Calculated properties

[hybrid DFT (HSE06)] (110)-oriented Zn₃Cu₂Ag surface in P4/mmm, no. 123, t_film = 6.0 Å: electron work function = 4.45 eV
[DFT-PBEsol] (010)-oriented CrV₄Ti surface in C2/m, no. 12, t_film = 4.1 Å: electron work function = 4.54 eV
[BEEF-vdW] (110)-oriented PdIr₄Sc₅ surface in P4/mmm, no. 123, t_film = 6.7 Å: electron work function = 4.27 eV
[hybrid DFT (HSE06)] (110)-oriented MoW₂Nb surface in Fm3̄m, no. 225, t_film = 11.2 Å: electron work function = 4.69 eV
[DFT (r2SCAN)] (010)-oriented MoNbTaP₃ surface in Amm2, no. 38, t_film = 9.8 Å (remark: doubtful: the cells may differ in a second way, such as a distortion that only some of them made, so their differences needn't come from the stated change): electron work function = 4.27 eV
[DFT-PBEsol] (110)-oriented RhRuTi₂ surface in Fm3̄m, no. 225, t_film = 10.8 Å: electron work function = 4.52 eV
[DFT (r2SCAN)] Au₂Sr₃Ge₂, thin (001)-oriented layer, thickness ≈ 14 Å, indices referred to the ordered cell: electron work function = 2.99 eV
[DFT-PBEsol] (110)-oriented GaNiSc₂ surface in P4/mmm, no. 123, t_film = 6.8 Å: electron work function = 3.85 eV
[rVV10] Nb₂CSSe in P3m1, no. 156, isolated sheet, 3-layer stack (remark: doubtful): electron work function = 5.14 eV
[r2SCAN+rVV10] RuI3 in R-3, sheet, 1 layer: electron work function = 5.51 eV
[DFT-PBEsol] NbGe in P213, (001) surface, 12.7 Å film: electron work function = 4.17 eV
[hybrid DFT (HSE06)] LaZnAl in Imm2, (100) surface, 6.9 Å film: electron work function = 3.33 eV